First-principles data

Crystal & Symmetry & Method & Theoretical E$_g$ (direct) [eV] \\
\hline
AlIn3N4 & Pm-3m & MVS & 2.500 \\